r2SCAN meta-GGA predicts that Ag2F6Y (C2/m, monoclinic) has a hole effective mass mh* normal to the (001) plane of 4.1 m_0, a hole mass along the a-axis of 6.5 m_0 and a mh* (∥ b) of 16 m_0.

r2SCAN meta-GGA predicts that Ga2MnNiRh4 (P4/mmm, tetragonal) has an E_f of -0.56 eV per atom.